First-principles data

## ZrTaFe2 (space group P4/mmm)
r²SCAN results
magnetic moment per atom: 0.32 μB/atom

## VFeF6 (space group R-3)
PBEsol+SOC results
magnetic moment per atom: 0.37 μB/atom

## Ni₅Pt (space group P6̄m2), +1.5% biaxial strain parallel to (0001)
DFT-LDA results
magnetic moment per atom: 0.57 μB/atom

## TiN (space group Pm-3m)
SCAN results
remark: doubtful: the cell isn't fully relaxed
magnetic moment per atom: 0.15 μB/atom

## MgMn6Se5Te2 (space group R3m), on the lattice of MgZn6Se5Te2
r²SCAN results
magnetic moment per atom: 2.14 μB/atom

## CoFe₂Ir₆Zr₃ (space group C2/m)
HSE results
remark: doubtful: the cell isn't fully relaxed
magnetic moment per atom: 0.86 μB/atom

## VTiS₄ (space group P2/m), in the unit cell of HfVS₄
AM05+SOC results
magnetic moment per atom: 0.17 μB/atom

## Pd₂Fe₂Cr (space group I4/mmm), at 4.5 GPa
r²SCAN results
remark: doubtful
magnetic moment per atom: 0.60 μB/atom